DFT results

According to r2SCAN with a full core hole, an O atom (neighbours Ga at 1.87 Å (which has 4 O), Ga at 1.87 Å (4 O), Ga at 2.07 Å (3 O); 3.14 Å from the defect) at an O vacancy (charge 0; the missing O was bonded to 3 Ga; nearest metals Ga at 1.4 Å, Ga at 1.5 Å, Ga at 2.8 Å, Ga at 3.4 Å and Ga at 3.6 Å) in amorphous Ga-Zn oxide (Ga:Zn = 2:1) (remark: such values missed their lab check; a learned potential made the glass; includes a lasting rearrangement of the glass) has an O K-edge onset energy relative to that of the same atom in the defect-free cell of -0.73 eV and an O K-edge absorption centroid shift relative to the same atom without the defect of -0.05 eV. At the r2SCAN with half a core hole level, an O atom (neighbours Ga at 1.83 Å (which has 4 O), Zn at 2.04 Å (4 O), In at 2.13 Å (5 O), Zn at 2.32 Å (4 O); 2.01 Å from the defect) at an O vacancy (charge +2; the missing O was bonded to 1 In, 1 Ga and 2 Zn; nearest metals Zn at 1.9 Å, In at 2.4 Å, Zn at 2.8 Å, Ga at 2.8 Å and Ga at 3.6 Å) in amorphous In-Ga-Zn-O (In:Ga:Zn = 2:1:1) (remark: such values missed their lab check; a learned potential made the glass; includes a lasting rearrangement of the glass) shows an O K-edge onset energy relative to that of the same atom in the defect-free cell of 0.58 eV and an O K-edge absorption centroid shift relative to the same atom without the defect of -0.46 eV. According to r2SCAN with half a core hole, an O atom (neighbours Ga at 1.83 Å (which has 4 O), Ga at 1.91 Å (5 O), Zn at 1.91 Å (4 O); 1.79 Å from the defect) at an O vacancy (charge +2; the missing O was bonded to 1 In, 1 Ga and 1 Zn; nearest metals Zn at 1.7 Å, Ga at 1.9 Å, In at 2.3 Å, Ga at 3.5 Å and Ga at 3.8 Å) in amorphous In-Ga-Zn-O (In:Ga:Zn = 2:3:1) (remark: such values missed their lab check; a learned potential made the glass) has an O K-edge onset energy relative to that of the same atom in the defect-free cell of 0.71 eV and an O K-edge absorption centroid shift relative to the same atom without the defect of 0.29 eV. According to LAK with a full core hole on r2SCAN geometries, an O atom (neighbours Ga at 1.84 Å (which has 4 O), Ga at 1.95 Å (4 O), Ga at 2.09 Å (4 O); 1.99 Å from the defect) at an O vacancy (charge +2; the missing O was bonded to 3 Ga; nearest metals Ga at 1.7 Å, Ga at 2.4 Å, Ga at 2.7 Å, Ga at 2.9 Å and Ga at 3.2 Å) in amorphous oxide of Ga and Zn in the atomic ratio 5:1 (remark: such values missed their lab check; a learned potential made the glass) has an O K-edge onset energy relative to that of the same atom in the defect-free cell of -0.19 eV and an O K-edge absorption centroid shift relative to the same atom without the defect of -0.55 eV. According to r2SCAN with a full core hole, an O atom (neighbours In at 2.16 Å (which has 6 O), In at 2.16 Å (6 O), In at 2.18 Å (6 O), In at 2.19 Å (5 O); 3.65 Å from the defect) at an O vacancy (charge +2; the missing O was bonded to 2 In and 1 Ga; nearest metals Ga at 2.1 Å, In at 2.4 Å, In at 2.4 Å, Zn at 2.9 Å and In at 3.5 Å) in amorphous In-Ga-Zn-O (In:Ga:Zn = 10:1:1) (remark: such values missed their lab check; a learned potential made the glass) has an O K-edge onset energy relative to that of the same atom in the defect-free cell of -0.20 eV and an O K-edge absorption centroid shift relative to the same atom without the defect of -0.06 eV. According to LAK with a full core hole on r2SCAN geometries, the O atom (of those within 4 Å) whose 1s level changes most at an O vacancy (charge +2) in amorphous In-Ga-Zn-O (In:Ga:Zn = 3:2:1) (remark: such values missed their lab check; a learned potential made the glass; some sites aren't minima in HSE06; some sites include a lasting rearrangement of the glass) has an O K-edge XANES onset-energy shift relative to the defect-free host at the same atom, averaged over the 3 sites coordinated by 3 In of -0.89 eV, a ΔE_onset at the O K absorption edge (same atom, with defect minus without), mean over the 4 sites with 3 In + 1 Ga coordination of 0.00 eV, an O K-edge XANES onset-energy shift relative to the defect-free host at the same atom, averaged over the 3 sites coordinated by 4 In of -0.58 eV, a ΔE_onset at the O K absorption edge (same atom, with defect minus without), mean over the 3 sites with 1 In + 2 Ga coordination of -0.14 eV, an O K-edge NEXAFS onset shift from the defect-free reference at the same atom, averaged over 5 sites with 1 In, 1 Ga and 1 Zn nearest neighbors of 0.05 eV and an O K-edge NEXAFS onset shift from the defect-free reference at the same atom, averaged over 3 sites with 1 In, 1 Ga and 2 Zn nearest neighbors of -0.36 eV. At the LAK with a full core hole on r2SCAN geometries level, the O atom (of those within 4 Å) whose 1s level changes most at an O vacancy (charge 0) in amorphous In-Ga-Zn oxide (In:Ga:Zn = 1:3:6) (remark: such values missed their lab check; a learned potential made the glass; some sites may ionize in a larger cell; some sites include a lasting rearrangement of the glass) shows a ΔE_onset at the O K absorption edge (same atom, with defect minus without), mean over the 9 sites with 1 Ga + 3 Zn coordination of -0.33 eV, an O K-edge NEXAFS onset shift from the defect-free reference at the same atom, averaged over 5 sites with 1 In, 1 Ga and 2 Zn nearest neighbors of -0.24 eV, a ΔE_onset at the O K absorption edge (same atom, with defect minus without), mean over the 3 sites with 1 In + 3 Zn coordination of -0.35 eV, an O K-edge absorption centroid shift relative to the same atom without the defect, averaged over 33 sites of -0.05 eV, a change in centroid energy of an atom's O K-edge absorption on introducing the defect, lowest of 33 sites of -0.39 eV and a ΔE_centroid (O K-edge XAS, same atom with defect minus without, max over 33 sites) of 0.26 eV. At the LAK with a full core hole on r2SCAN geometries level, an O atom (neighbours Ga at 1.80 Å (which has 4 O), Ga at 1.92 Å (4 O), In at 2.22 Å (6 O); 3.12 Å from the defect) at an O vacancy (charge 0; the missing O was bonded to 3 Ga; nearest metals Ga at 1.5 Å, Ga at 1.6 Å, Ga at 2.6 Å, In at 3.1 Å and Ga at 3.4 Å) in amorphous oxide of In and Ga in the atomic ratio 1:2 (remark: such values missed their lab check; a learned potential made the glass) shows an O K-edge onset energy relative to that of the same atom in the defect-free cell of -0.47 eV and an O K-edge absorption centroid shift relative to the same atom without the defect of 0.07 eV. According to r2SCAN with a full core hole, an O atom (neighbours Ga at 1.92 Å (which has 4 O), Ga at 1.94 Å (4 O), Ga at 2.02 Å (4 O), Zn at 2.05 Å (4 O); 3.96 Å from the defect) at an O vacancy (charge +2; the missing O was bonded to 2 Ga and 1 Zn; nearest metals Ga at 2.0 Å, Ga at 2.1 Å, Zn at 2.5 Å, Ga at 3.3 Å and Ga at 3.4 Å) in amorphous oxide of Ga and Zn in the atomic ratio 1:1 (remark: such values missed their lab check; a learned potential made the glass) has an O K-edge onset energy relative to that of the same atom in the defect-free cell of 0.75 eV and an O K-edge absorption centroid shift relative to the same atom without the defect of 0.01 eV.